Simulation summary

crystal & symmetry & functional & result \\
\hline
Ag21Cu3Si7BO32 & R3 & DFT-r2SCAN & maximum local moment m$_{max}$ 0.63 μ_B; saturation magnetisation μ_0M_s 0.13 T; unsigned degree of spin polarisation at E$_{F}$ 58 %; ferromagnetic stabilization energy relative to the lowest competing magnetic order 6 meV per magnetic atom \\
(NH₄)₆Tl₃Mg₈RuF₂₇(101̄1) surface & R3̄ & DFT-r2SCAN & surface energy σ 0.76 J m-2 \\